Task: estimate the PBEsol+DMFT result for Sr2Rh3Zn in R-3m.
Answer: long-time d-shell moment in the paramagnet (maximum over sites) 0.118 Bohr magnetons, largest instantaneous d-electron local moment 1.072 Bohr magnetons and effective mass enhancement 1.223